First-principles data

## reconstructed, unterminated β-Si3N4(0001) slab, one impact of a neutral 5 eV Cl atom, incidence along the surface normal, impact parameter 1.78 Å with respect to N at 0.8 Å depth and 0.46 Å with respect to Si at 1.9 Å depth, surface temperature 0 K, depth counted downward from the top host atom
r2SCAN molecular dynamics results
remark: one trajectory, not a mean
depth of the projectile (at 1.3 fs): -2.13 Å
depth of the projectile (at 12.9 fs): -1.50 Å
depth of the projectile (at 24.1 fs): -0.87 Å
depth of the projectile (at 35.8 fs): -0.25 Å
depth of the projectile (at 47.1 fs): 0.15 Å
depth of the projectile (at 61.1 fs): 0.12 Å

## free monolayer of h-BN, one impact of a neutral 25 eV Ar atom, incident along the normal, aimed at a point 0.1 Å from the middle of the widest gap between the top atoms, on a line that passes 1.35 Å from N at the top and 1.38 Å from B at the top, slab at 0 K, depths below the host's highest atom, negative above it
r2SCAN molecular dynamics results
remark: one trajectory, not a mean
depth of the projectile (at 75.9 fs): -1.46 Å
depth of the projectile (at 100.5 fs): -2.08 Å

## clean Si(100)-p(2×2) asymmetric-dimer surface after addition of 13.5 F/nm², one impact of a neutral 50 eV Ar atom, θ = 55°, impact parameters 1.98 Å to F at 1.0 Å above the top and 0.81 Å to F at 0.9 Å above the top, T = 0 K, depth z positive into the slab from the highest host atom, z < 0 above it
r2SCAN molecular dynamics results
remark: the slab is thin for this impact; one trajectory, not a mean
depth of the projectile (at 0.8 fs): -4.03 Å
depth of the projectile (at 5 fs): -3.66 Å
depth of the projectile (at 9.2 fs): -3.29 Å
depth of the projectile (at 13.4 fs): -2.92 Å
depth of the projectile (at 17.7 fs): -2.57 Å
depth of the projectile (at 21.9 fs): -2.23 Å

## bare (-111)-oriented monoclinic HfO2 surface, one impact of a neutral 25 eV Ar atom, off-normal angle 30°, line of incidence missing O at 1.0 Å below the top by 1.97 Å and Hf at 1.5 Å below the top by 0.48 Å, substrate at 0 K, z measured downward from the highest host atom, z < 0 above
r2SCAN molecular dynamics results
remark: one trajectory, not a mean
depth of the projectile (at 37.4 fs): -0.08 Å
depth of the projectile (at 41.6 fs): -0.15 Å
depth of the projectile (at 59.2 fs): -1.31 Å
depth of the projectile (at 67.3 fs): -1.89 Å
depth of the projectile (at 75.4 fs): -2.48 Å
depth of the projectile (at 91.6 fs): -3.64 Å

## O/Mo(110) (2×1), θ = 0.5 ML, threefold-hollow adsorption, one impact of a neutral 15 eV Ar atom, along the surface normal, aimed 0.1 Å off the outermost atom (O), line of flight 0.10 Å from O located 1.1 Å above the top and 1.65 Å from Mo at the top, substrate at 0 K, depths positive below the host's highest atom, negative above
r2SCAN molecular dynamics results
remark: one trajectory, not a mean
depth of the projectile (at 94.7 fs): -2.42 Å
depth of the projectile (at 115.7 fs): -3.04 Å
depth of the projectile (at 136.7 fs): -3.66 Å
depth of the projectile (at 157.7 fs): -4.28 Å

## α-cristobalite SiO2(101) with 4.9 single silanols per nm², after adding 2.5 HCl per nm², one impact of a neutral 50 eV Ar atom, incident along the normal, on a line that passes 1.64 Å from O 0.3 Å below the top and 1.97 Å from H at the top, slab at 0 K, depths below the host's highest atom, negative above it
r2SCAN molecular dynamics results
remark: one trajectory, not a mean
depth of the projectile (at 437.8 fs): 3.82 Å